Calculated properties

optB86b-vdW run on Ba3Cu2S2F4 (I4/mmm) finished: calculated band gap = 1.67 eV
r²SCAN run on Li2SiS3 (Imm2) finished: calculated band gap = 1.98 eV